DFT results

- Ti2Ag2Cu2InAl (P-4m2, tetragonal): DFT-PBEsol atomic volume 15.4 Å³ per atom
- CaPdAgZn (R3m): vdW-DF ΔH_f -0.49 eV atom⁻¹
- Cs2HfCl6 (Fm-3m): SG4 static dielectric constant 7.4
- GaAl2P2As (I-4m2, tetragonal): PET-MAD-S 1.6 (machine-learned potential) arithmetic mean of the Voigt and Reuss shear moduli 45.22 GPa, E_VRH 112.8 GPa, c11 143.7 GPa, c12 24.93 GPa, c13 54.19 GPa, c33 114.8 GPa
- Ag2ZnPbTe4 (I-42m, tetragonal), at p = 1 GPa: r2SCAN+SOC atomic volume 32.3 Å³ per atom
- Cd2Zn3SSe4 (R3m), -3% biaxial strain in the (11-20) plane: DFT-PBEsol (remark: without LO-TO splitting) maximum zone-center phonon frequency (no LO-TO splitting) 330 cm-1
- MgHgZn2Te4 (P-4m2, tetragonal): DFT-HSE06 cell length a 4.467 angstrom, cell parameter along the c axis 12.71 angstrom, density 5.670 g/cm3, ⟨d_NN⟩ 2.711 angstrom
- Cu2GeSTe2 (Imm2, orthorhombic), -1.5% uniaxial deformation along [001]: PET-OMat-S (machine-learned potential) (remark: without LO-TO splitting) maximum zone-center phonon frequency (no LO-TO splitting) 277 cm-1
- Mg3ZnHg2O6 (Pm, monoclinic): r2SCAN+D3(BJ)-ATM atomic volume 11.7 Å³ per atom
- LuSc2AlN4 (R3m, rhombohedral): DFT-r2SCAN (remark: without LO-TO splitting) maximum zone-center phonon frequency (no LO-TO splitting) 700 cm-1
- Cs2Ac2SeS3 (Pm, monoclinic): DD-RSH-CAM calculated bandgap energy 4.25 eV
- LaTi3 (P-6m2, hexagonal): vdW-DF2 density of states N(E) averaged over approximately E_F ± 0.2 eV 1.494 states/eV per atom